With PBEsol ΔSCF on r²SCAN+rVV10 geometries, we obtain for a C atom (bonded to 2 H and C, and to Hf of the surface) of intact adsorbed C2H4 on fluorinated (001) surface of monoclinic HfO₂ with a bridging F coverage of 7.6 nm⁻² (coverage 0.95 per nm²) (remark: its lab check passed, but had no case like this; one of several forms of this termination; the surface is metastable, as it has a lower form) a C 1s core-level binding energy (CLBE, from the surface's pre-adsorption vacuum level, aligned to one measured peak) of 290.56 eV.